First-principles data

Task: estimate the r²SCAN+SOC result for a slab cut parallel to the (001) plane of CoPt (about 7 Å thick, with Pd for the outermost Pt).
Answer: density of electronic states g(E) within roughly 0.2 eV on either side of the Fermi level 0.984 states/eV per atom, maximum local spin moment 2.034 μB and largest magnitude of the atomic orbital moment μ$_{L}$ 0.086 μB

Q: What does rev-vdW-DF2 give for the point defect Cl$_{Te}$ in 1T-titanium ditelluride (1 in 18)?
A: The substitution energy is -1.18 eV.

Task: estimate the HSE12s result for Al$_{6}$Ga$_{4}$P$_{5}$Sb$_{5}$ in Cm, monoclinic.
Answer: computed largest eigenvalue gap in the neighborhood of the Fermi level 0.702 eV and computed energy separation between the highest filled and lowest empty states 0.702 eV

Q: What does HSE06+D3 give for F$_{2}$O$_{6}$P$_{2}$Te in P$\bar{3}$, trigonal?
A: The computed band gap is 5.14 eV.

Q: What does PBEsol give for S$_{4}$SnV in P2$_{1}$/c, monoclinic?
A: The density of electronic states g(E) within roughly 0.4 eV on either side of the Fermi level is 0.500 states/eV per atom, the spin polarization P close to the Fermi level is 25.04 % and the maximum local spin moment is 1.143 μB.

Q: What does r²SCAN+rVV10 give for Cd substituting for Cr in Cr3Si in Pm-3n (1 in 24)?
A: The substitution energy is 3.95 eV.

Q: What does PBEsol give for In6ReSe7 in R3, rhombohedral (two dopants in close proximity)?
A: The net spin magnetisation per cell is 4 μB and the maximum local spin moment is 1.504 μB.

Q: What does r²SCAN+rVV10 give for Mn substituting for Ti (site 5 of 5) in HfTi5C2N4 in Pmm2 (1 in 20) (remark: doubtful: it includes the strain energy of another functional's geometry)?
A: The substitution energy is 2.63 eV.

Q: What does r2SCAN give for the (11$\bar{2}$0) face of potassium hexafluoroarsenate (KAsF$_{6}$) in R$\bar{3}$m, rhombohedral (15.0 Å film)?
A: The ionization potential (IP) is 10.02 eV.

Q: What does r2SCAN give for Ag$_{2}$AuCa$_{4}$In in R$\bar{3}$m, rhombohedral?
A: The cell length a is 5.239 Å and the length of lattice vector c is 25.57 Å.

Q: What does HSE06 give for In$_{8}$PdPt$_{3}$Zr$_{4}$ in I4/mmm, tetragonal?
A: The density of electronic states g(E) within roughly 0.4 eV on either side of the Fermi level is 0.352 states/eV per atom.

Q: What does BLYP give for the neutral point defect V$_{Zn}$ in MnZnZr$_{2}$ in P4/mmm, tetragonal (32-atom cell)?
A: The density of electronic states g(E) within roughly 0.4 eV on either side of the Fermi level is 0.947 states/eV per atom.